1. HgZn2Se3 (No. 9), S(Se) center (site 2 of 3), substitution level 1/18: MACE-MPA-0 (machine-learned potential) substitution energy 0.00 eV
2. ordered Ga0.875Al0.125Se0.625S0.375 (No. 156), In(Ga) center (site 4 of 7), substitution level 1/21: r2SCAN+rVV10 substitution energy 0.11 eV
3. ordered AlAs0.2Sb0.8 (No. 82), P(Sb) center, substitution level 1/16: MS1 (remark: doubtful: it includes the strain energy of another functional's geometry) substitution energy -0.74 eV
4. half-Heusler TaCoSn (F-43m), P substituting for Sn, 1 in 8: r²SCAN substitution energy -0.11 eV